First-principles data

| Compound | Symmetry | Functional | Remark | Mixing enthalpy with respect to Fm-3m SrO and Fm-3m PbO [meV atom⁻¹] |
|---|---|---|---|---|
| tetragonal O2PbSr | P4/mmm, tetragonal | LDA | doubtful: it includes the strain energy of another functional's geometry | -46.30 |